{"compound": "wurtzite AlN", "space_group": "P6₃mc", "system": "Li replacing Al complexed with S replacing N (LiAl–SN), charge 0, spin 1/2, about Cs symmetry, nucleus: S with 1 Li at 2.17 Å and 3 Al at 2.19 to 2.26 Å, part of the defect, 3.12 Å from the atom with the most spin", "method": "PBEsol on HSE06 geometries", "quadrupole coupling eQVzz/h of ³³S [MHz]": 7.06, "net spin on the atom (in its Voronoi cell) [electrons]": 0.042}